## MgAgCl3 [P-31m], (10-10) surface, 22.7 Å film
r²SCAN results
mean distance to the nearest neighbour: 2.453 Å
distance between the film's outermost nuclei: 21.94 Å
shortest distance between two atoms: 2.316 Å